At the HISS level, rhombohedral La2 Ni1 Rh3 in R-3m shows a mean density of states in a window of roughly ±0.4 eV centred on E_F of 0.447 states/eV per atom.
According to r²SCAN+SOC, arsenic-site tin (site 1 of 2) in orthorhombic As3 In5 N2 in Imm2 (1/9 substitution) has a mean density of states in a window of roughly ±0.4 eV centred on E_F of 0.095 states/eV per atom.
At the r2SCAN meta-GGA level, monoclinic Au1 Pd1 Sn8 in P2/c shows a mean density of states in a window of roughly ±0.4 eV centred on E_F of 0.375 states/eV per atom.
According to r²SCAN+SOC, a neutral scandium vacancy (next to 2 C and 1 O) in rhombohedral C3 O1 Sc8 Se4 in R-3m (32-site supercell) has a mean density of states in a window of roughly ±0.4 eV centred on E_F of 0.134 states/eV per atom.
According to r2SCAN meta-GGA, orthorhombic B1 Ga2 P2 Sb1 in F222 has a mean density of states in a window of roughly ±0.4 eV centred on E_F of 0.129 states/eV per atom.
According to DFT (PBEsol), monoclinic Co4 Rh4 W1 in Cm has a mean density of states in a window of roughly ±0.4 eV centred on E_F of 1.306 states/eV per atom, a spin polarisation of the electronic states near the Fermi level of -25.16 % and a largest single-site spin moment (m_max) of 1.365 μ_B.
According to TM, chromium-site rhenium in Cr2GaC MAX phase (1/16 substitution) (remark: doubtful) has a mean density of states in a window of roughly ±0.4 eV centred on E_F of 0.806 states/eV per atom, a spin polarisation of the electronic states near the Fermi level of 0.39 %, a M_tot per cell of 0.237 μ_B and a largest single-site spin moment (m_max) of 1.314 μ_B.
According to mTASK, neutral hydrogen at an interstitial site in tetragonal Br4 Cl2 Cs2 Ru1 in I4/mmm (36-site supercell) has a mean density of states in a window of roughly ±0.4 eV centred on E_F of 0.246 states/eV per atom, a spin polarisation of the electronic states near the Fermi level of -99.33 %, a M_tot per cell of 7 μ_B and a largest single-site spin moment (m_max) of 1.671 μ_B.
According to HSE12s, ruthenium-site manganese (13-fold site) in tetragonal Mo1 Ru3 Si2 in P4/mmm (1/12 substitution) has a mean density of states in a window of roughly ±0.4 eV centred on E_F of 0.328 states/eV per atom.
At the WC level, iron-site lead (site 2 of 2) in hexagonal BaFeO3 (1/6 substitution) shows a mean density of states in a window of roughly ±0.4 eV centred on E_F of 0.206 states/eV per atom, a spin polarisation of the electronic states near the Fermi level of -57.56 %, a M_tot per cell of 17.97 μ_B and a largest single-site spin moment (m_max) of 3.652 μ_B.
According to HSE06 hybrid DFT, SrRuO3 in P63/mmc has a mean density of states in a window of roughly ±0.4 eV centred on E_F of 0.148 states/eV per atom, a spin polarisation of the electronic states near the Fermi level of -70.02 % and a largest single-site spin moment (m_max) of 0.709 μ_B. In the lab, SrRuO3 (perovskite, Pnma) shows an ordered moment of 1.4 μB (for Ru, neutron diffraction).
According to DFT (PBEsol), oxygen-site sulfur in trigonal In3 O2 Sc9 in P-3m1 (1/4 substitution) has a mean density of states in a window of roughly ±0.4 eV centred on E_F of 0.874 states/eV per atom.
At the TM level, iridium-site nickel in hexagonal Co1 Ir1 Ru2 in P-6m2 (25% Ni-doped) shows a mean density of states in a window of roughly ±0.4 eV centred on E_F of 1.071 states/eV per atom, a spin polarisation of the electronic states near the Fermi level of -0.76 % and a largest single-site spin moment (m_max) of 1.079 μ_B.
At the DFT-LDA level, nickel-site zinc in cubic Au1 Ni4 Sc1 in F-43m (25% Zn-doped) shows a mean density of states in a window of roughly ±0.4 eV centred on E_F of 0.583 states/eV per atom.
At the r²SCAN+D3(BJ)-ATM+SOC level, Mg substituting for In in BaAuIn2Ge in I4mm (1 in 10) shows a mean density of states in a window of roughly ±0.4 eV centred on E_F of 0.329 states/eV per atom.
At the r2SCAN meta-GGA level, Si substituting for C (site 1 of 2) in Nb4AlC3 in P63/mmc (16.7% Si) shows a mean density of states in a window of roughly ±0.4 eV centred on E_F of 0.459 states/eV per atom.
At the r2SCAN meta-GGA level, cobalt-site silicon in full-Heusler FeCo2Ge (1/16 substitution) shows a mean density of states in a window of roughly ±0.4 eV centred on E_F of 0.452 states/eV per atom, a spin polarisation of the electronic states near the Fermi level of -38.17 %, a M_tot per cell of 47.72 μ_B and a largest single-site spin moment (m_max) of 3.187 μ_B.
According to r2SCAN meta-GGA, a neutral arsenic vacancy in trigonal As1 N2 U2 in P-3m1 (30-site supercell) has a mean density of states in a window of roughly ±0.4 eV centred on E_F of 0.812 states/eV per atom, a spin polarisation of the electronic states near the Fermi level of 96.63 %, a M_tot per cell of 21 μ_B and a largest single-site spin moment (m_max) of 1.486 μ_B.
According to DFT (PBEsol), a neutral tin vacancy (site 5 of 6) in monoclinic Si2 Sn3 in Cm (30-site supercell) has a mean density of states in a window of roughly ±0.4 eV centred on E_F of 0.259 states/eV per atom.
At the optB88-vdW level, tetragonal Ag1 Cu1 F6 K2 in I4/mmm shows a mean density of states in a window of roughly ±0.4 eV centred on E_F of 0.323 states/eV per atom.
At the GFN1-xTB (tight binding) level, a neutral silicon-on-carbon antisite (site 1 of 2) in rhombohedral C1 Si6 in R3m (42-site supercell) shows a mean density of states in a window of roughly ±0.4 eV centred on E_F of 0.111 states/eV per atom.
According to r2SCAN meta-GGA, trigonal H3 Pu1 in P-3m1 has a mean density of states in a window of roughly ±0.4 eV centred on E_F of 0.273 states/eV per atom and a largest single-site spin moment (m_max) of 4.907 μ_B.
According to HSE06 hybrid DFT, triclinic Ge2 Sb1 Se3 Y6 in P-1 has a mean density of states in a window of roughly ±0.4 eV centred on E_F of 0.175 states/eV per atom.
According to r²SCAN+rVV10, a neutral platinum-on-silicon antisite (site 4 of 8) in monoclinic Ni1 Pt1 Si8 Ti6 in Pm (32-site supercell) has a mean density of states in a window of roughly ±0.4 eV centred on E_F of 0.583 states/eV per atom.
At the rev-vdW-DF2 level, tetragonal Ag1 Cu2 Zn3 in P4/mmm shows a mean density of states in a window of roughly ±0.4 eV centred on E_F of 0.227 states/eV per atom.
At the r²SCAN+rVV10 level, a neutral platinum vacancy in tetragonal Pt2 Sr1 Zr2 in I4/mmm (25-site supercell) shows a mean density of states in a window of roughly ±0.4 eV centred on E_F of 0.666 states/eV per atom.
At the DFT (PBEsol) level, sulfur-site iodine (5-fold site) in triclinic Cr1 S4 V2 in P-1 (1/16 substitution) shows a mean density of states in a window of roughly ±0.4 eV centred on E_F of 0.592 states/eV per atom, a M_tot per cell of 0.074 μ_B and a largest single-site spin moment (m_max) of 2.054 μ_B.
According to HISS, cubic As1 Cu3 S4 in P-43m has a mean density of states in a window of roughly ±0.4 eV centred on E_F of 0.024 states/eV per atom.
According to r2SCAN meta-GGA, Ta substituting for Ti in Ti2FePt in P4/mmm (1 in 16) has a mean density of states in a window of roughly ±0.4 eV centred on E_F of 0.790 states/eV per atom.
According to r2SCAN meta-GGA, a neutral O interstitial in AgIn2 in Fm-3m (24-atom cell) has a mean density of states in a window of roughly ±0.4 eV centred on E_F of 0.330 states/eV per atom.
At the SOGGA level, a neutral copper-on-nickel antisite in rhombohedral Co1 Cu2 Ni1 in R3m (36-site supercell) shows a mean density of states in a window of roughly ±0.4 eV centred on E_F of 0.870 states/eV per atom, a spin polarisation of the electronic states near the Fermi level of -56.85 %, a M_tot per cell of 18.67 μ_B and a largest single-site spin moment (m_max) of 1.617 μ_B.
At the r2SCAN meta-GGA level, tin-site gallium (3-fold site) in rhombohedral S1 Sn1 Te1 in R3m (1/8 substitution) shows a mean density of states in a window of roughly ±0.4 eV centred on E_F of 0.287 states/eV per atom.